Simulation summary

## CeCr4S8 in R-3m
DFT-HSE06 results
remark: HSE06 closes the semilocal gap, though in our runs on magnetic salts it nearly always widened so narrow a gap, so its electrons may have settled in another state
calculated gap of one spin: 2.40 eV